Computed values

| Crystal | System | Method | Remark | Result |
|---|---|---|---|---|
| amorphous SiO2 with 4.1 OH per nm² | reaction O-H* + HfCp2Me2 → O-Hf(C5H5)2Me* + CH4 (HfCp2Me2 = bis(cyclopentadienyl)dimethylhafnium) at a full inhibitor layer of butylphosphonic acid (bound by BuPO3H2 + OH* → PC4H10O3* + H2O; 3.4 per nm²), less one molecule per cell,, 1.45 nm² cell | optB88-vdW//r2SCAN+rVV10 | not checked against measurements; a higher saddle may lie on the way; one patch of a glass that a learned potential made; the slab has a lower form | transition-state energy (relative to the separated reactants) -0.34 eV; activation barrier (from the adsorbed state) 0.80 eV; shift of the transition-state energy by the inhibitor (inhibited less uninhibited surface, each at its best site) 0.72 eV |
| clean Ru(0001) | reaction Hf(NMe2)4 → Hf(NMe2)3* + NMe2* (Hf(NMe2)4 = tetrakis(dimethylamido)hafnium) at a full inhibitor layer of CF3COOH (bound by CF3COOH → C2O2F3* + ½ H2; 6.3 per nm²), less one molecule per cell,, slab cell with a surface area of 1.57 nm² | optB88-vdW//r2SCAN+rVV10 | not checked against measurements; the inhibitors move aside, over an unknown barrier | transition-state energy (relative to the separated reactants) 1.01 eV; shift of the transition-state energy by the inhibitor (inhibited less uninhibited surface, each at its best site) 3.57 eV; reaction energy (from the separated reactants to the adsorbed products) -0.70 eV |
| TiN(111), with a full layer of O in the places of the next N, and H on one O in three | reaction O-[C5H13O2Si]* + MoO2Cl2 → O-MoO2Cl* + [C5H13O2Si]Cl at a full inhibitor layer of trimethoxy(propyl)silane (bound by Si(nPr)(OMe)3 + H* → SiC5H13O2* + CH4O; 1.8 per nm²), 1.62 nm² cell | r2SCAN+rVV10 | not checked against measurements; a surface atom is drawn up, over an unknown barrier; from a constrained structure, not a true saddle; other bonds change too | transition-state energy (relative to the separated reactants) 0.04 eV |
| bare amorphous Al2O3 | reaction O-[C4H12NSi]* + MoO2Cl2 → O-MoOCl2(O[C4H12NSi])* at a full inhibitor layer of (dimethylamino)trimethylsilane (bound by SiMe3(NMe2) → SiC4H12N* + CH3*; 0.9 per nm²), 1.11 nm² cell | HSE06-D3(BJ)//r2SCAN+rVV10 | not checked against measurements; an unconfirmed saddle; one patch of a glass that a learned potential made | transition-state energy (relative to the separated reactants) 1.06 eV; activation barrier (from the adsorbed state) 2.68 eV |
| amorphous Si$_{3}$N$_{4}$ with 4.3×10¹⁴ cm⁻² NH$_{2}$ and 4.3×10¹⁴ cm⁻² NH | reaction [C4H8O]* + Mo(PhEt)2 → [C4H8O]Mo(PhEt)* + PhEt (Mo(PhEt)2 = bis(ethylbenzene)molybdenum) at a full inhibitor layer of butanal (bound by butanal → C4H8O*; 0.9 per nm²), slab cell with a surface area of 1.16 nm² | rev-vdW-DF2//r2SCAN+rVV10 | not checked against measurements; from a constrained structure, not a true saddle; its edge-sharing tetrahedra may be unusually reactive; one patch of a glass that a learned potential made; the slab has a lower form | transition-state energy (relative to the separated reactants) 1.17 eV |
| amorphous Ta$_{2}$O$_{5}$ surface with an OH density of 4.7 nm⁻² | reaction O-H* + HfCl4 → O-HfCl3* + HCl at a full inhibitor layer of (dimethylamino)trimethylsilane (bound by SiMe3(NMe2) + H* → SiC3H9* + C2H7N; 3.9 per nm²), slab cell with a surface area of 1.27 nm² | ωB97M-V//r2SCAN+rVV10 | not checked against measurements; a higher saddle may lie on the way; an unconfirmed saddle; one patch of a glass that a learned potential made; the slab has a lower form | transition-state energy (relative to the separated reactants) 2.15 eV; activation barrier (from the adsorbed state) 2.63 eV; shift of the transition-state energy by the inhibitor (inhibited less uninhibited surface, each at its best site) 3.53 eV |
| clean amorphous HfO$_{2}$ | reaction MoCl5 → MoCl4* + Cl* at a full inhibitor layer of aniline (bound by aniline → C6H6N* + H*; 1.7 per nm²), less one molecule per cell,, slab cell with a surface area of 1.19 nm² | HSE06-D3(BJ)//r2SCAN+rVV10 | not checked against measurements; one patch of a glass that a learned potential made; the reference layer relaxed to a lower form | transition-state energy (relative to the separated reactants) -3.15 eV; activation barrier (from the adsorbed state) 0.57 eV; reaction energy (from the separated reactants to the adsorbed products) -3.57 eV |
| TiSi$_{2}$O$_{6}$ (amorphous) | reaction Ti-O + H2O → Ti-OH + H-O of one molecule with one Ti-O bond, minimum from a search over such bonds | rev-vdW-DF2 on r2SCAN+rVV10 geometries | barely checked against measurements; a learned potential made the glass; probably about 0.2 eV too low, to judge by coupled cluster on molecules; the search is unsure in glasses with a metal | transition-state energy (relative to the free gas and the empty glass) -0.36 eV |